DFT results

hydroxylated (101) face of α-cristobalite SiO2 with 4.9 OH nm⁻² present as single silanols, band of the bend of OH bonded to Si (mixed with the Si-O stretch of OH bonded to Si; motion of the slab's own bonds; the 2nd highest in wavenumber of 3 such; one mode per cell) at the reacting site before the step Hf-O-H* + TiCl4 → Hf-O-TiCl3* + HCl (earlier: HfCl4 binds at O-H and loses Cl as HCl, then H2O replaces the grafted group's Cl with OH, releasing HCl (three times)), lateral cell size 1.6 nm² by r2SCAN+rVV10 (remark: not checked against measurements) -> infrared intensity (per cell, field normal to the surface) 6.5 km/mol
β-Si3N4(0001) with 6.0 OH/nm² and 6.0 NH/nm², band of the bend of OH bonded to Si (mixed with the Si-O stretch of OH bonded to Si; the lower in wavenumber of 2 such; one mode per cell) at the reacting site after the step O-H* + HfCl4 → O-HfCl3* + HCl, lateral cell size 1.5 nm² by HSE06-D3(BJ) (remark: not checked against measurements; the product may have lower forms) -> infrared intensity (per cell, field normal to the surface) 27 km/mol
bare Si(001)-2×1, band of the Si-H stretch of SiH bonded to Ge and two Si (one mode per cell) at the reacting site after the step SiHCl3(g) → SiCl3* + H* (at the two atoms of one dimer (bare Si and bare Ge)), lateral cell size 2.4 nm² by r2SCAN+rVV10 (remark: not checked against measurements; the product may have lower forms) -> infrared intensity (per cell, field normal to the surface) 7.9 km/mol
H-terminated Ge(100)-(2×1) (one H per dimer atom), band of the umbrella of CH3 bonded to C (mixed with the wag of CH2 bonded to C and N; one mode per cell) at the reacting site after the step Ge-H* + Hf(NEtMe)4 → Ge-NEtMe* + HfH(NEtMe)3, lateral cell size 1.3 nm² by PBEsol (remark: not checked against measurements; the product may have lower forms; rough, from few k-points) -> infrared intensity (per cell, summed over both in-plane directions) 6.2 km/mol
hydroxyl-terminated α-Al2O3(0001) (15.3 μ-OH/nm²), band of the bend of OH bonded to two Al (the 3rd highest in wavenumber of 7 such; one mode per cell) at the reacting site before the step O-H* + (O)2MoF4* → (O)3MoF3* + HF (earlier: MoF6 binds at O-H and loses F as HF, then the grafted group loses F as HF to another O-H), lateral cell size 1.4 nm² by r2SCAN+rVV10 (remark: not checked against measurements) -> infrared intensity (per cell, field normal to the surface) 18 km/mol
amorphous HfO2 surface with 6.7 OH groups per nm², band of the symmetric Hf-O stretch of OH bonded to two Hf (mixed with the Hf-O stretch of OH bonded to Hf; one mode per cell) at the reacting site before the step O-H* + MoO2Cl2 → O-MoO2Cl* + HCl, lateral cell size 1.2 nm² by PBEsol (remark: not checked against measurements; one small patch, and a learned potential made the glass; less sure, as it couples to atoms that were held) -> infrared intensity (per cell, field normal to the surface) 19 km/mol
Ru(0001) surface with a (2×2) overlayer of O in hcp hollows at 0.25 ML coverage, band of the C-H stretch of CH bonded to two C and Pt (the higher in wavenumber of 2 such; 3 modes per cell) at the reacting site after the step Pt(MeCp)Me3 → Pt(MeCp)Me2* + Me*, lateral cell size 1.0 nm² by rev-vdW-DF2 (remark: not checked against measurements; the product may have lower forms) -> infrared intensity (per cell, field normal to the surface) 2.0 km/mol